Computed values

HSE12 predicts that monoclinic Hf1 Pt1 S12 Zr4 (C2/m) (remark: doubtful: it includes the strain energy of another functional's geometry) has an energy of mixing from Zr2PtS6 and HfZr2S6 in the P-31m structure of 5.211 meV/atom.